DFT results

Task: estimate the AM05 result for LaYCuZn [F-43m].
Answer: D(E) averaged from about 0.2 eV below to about 0.2 eV above E$_F$ 0.995 states/eV per atom and Fermi velocity averaged over the Fermi surface 3.202 10⁵ m/s

Task: estimate the optPBE-vdW result for NiCu2 [I4/mmm] (-0.8% uniaxial strain along [110]).
Answer: frequency of the lowest Γ-point optical mode (negative values denote imaginary frequencies) 147.1 1/cm

Q: What does r2SCAN give for AgAuSe$_2$Sr$_2$Te$_4$Y$_2$ [Amm2]?
A: The atomic volume is 28.9 A^3/atom.

Q: What does HSE06 give for CaMg2Cd2 [I4/mmm]?
A: The D(E) averaged from about 0.2 eV below to about 0.2 eV above E$_F$ is 0.498 states/eV per atom.

Task: estimate the TM result for AlBa$_2$Ge [R3m].
Answer: calculated E$_g$ 0.00 eV

Task: estimate the r2SCAN result for O$_4$SbY [P2$_1$/c].
Answer: electron effective mass 0.44 m_e

Task: estimate the mBJ result for Ag$_4$O$_3$S$_3$ [P1] (at p = 2.5 GPa).
Answer: calculated E$_g$ 0.48 eV

Q: What does HLE16 give for BaCa$_2$O$_6$Se [R$\bar{3}$] (-1% (0001) biaxial strain)?
A: The average high-frequency dielectric constant is 3.329, the isotropically averaged refractive index n(λ → ∞) is 1.825 and the n$_e$ − n$_o$ is 0.003.

Task: estimate the LDA result for Ba$_3$O$_8$Ta$_2$ [R$\bar{3}$m] (remark: doubtful: it includes the strain energy of another functional's geometry).
Answer: formation enthalpy -3.24 eV/atom

Q: What does GW (G₀W₀@r²SCAN) give for LaZrTaO6 [P-31c]?
A: The calculated E$_g$ is 6.37 eV.

Task: estimate the PET-OMat-S (machine-learned potential) result for AlGaN$_2$ [R3m] (+2% (0001) biaxial strain).
Answer: atomic volume 11.6 A^3/atom

Q: What does SevenNet-0+D3(BJ) (machine-learned potential) give for boron monoselenide (BSe) [P$\bar{3}$m1] (remark: doubtful: it relaxed to a cell whose proportions differ from the given one's by over 8%; without LO-TO splitting)?
A: The top zone-centre optical mode is 926 1/cm.